Simulation summary

| Compound | Space group | Case | Functional | Density of states N(E) averaged over approximately E$_F$ ± 0.2 eV [states/eV per atom] |
|---|---|---|---|---|
| (110)-oriented IrGe$_2$ surface | Fm-3m, No. 225 | 16.7 Å slab | r2SCAN+SOC | 0.403 |